* the transition state of the gas-phase reaction Si(OCH3)3(CH2CH2CH3) + cyclo[OSiH2OSiH2OSiH2] → Si(OCH3)2(CH2CH2CH3)(OSiH2OSiH2OSiH2OCH3), singlet path, step 2 of 2; second reactant: a molecular model of a siloxane ring of three Si; surface modeled: silica: ωB97X-D3(BJ) Si-O distance (shorter bond that the reaction breaks) 1.84 Å, Si-O Mayer bond order (shorter bond that the reaction breaks) 0.67, Si-O distance (longer bond that the reaction breaks) 1.86 Å, Si-O Mayer bond order (longer bond that the reaction breaks) 0.64, Si-O distance (shorter bond that the reaction forms) 1.74 Å, Si-O Mayer bond order (shorter bond that the reaction forms) 0.82
* the intermediate in the aqueous cleavage of the Si-O bond of Si(CH3)2-O in the ring Si(CH3)2O(SiH2O)2 (a cluster model of a low-k organosilicate) by F⁻, 3 further explicit waters, etchant at 1 mol/L, associative path; at this point: adduct: B3LYP-D4/C-PCM Si-O distance (bond to the leaving group) 1.688 Å, Si-F distance (new bond) 2.009 Å, angle between the new bond and the bond to the leaving group 82 degrees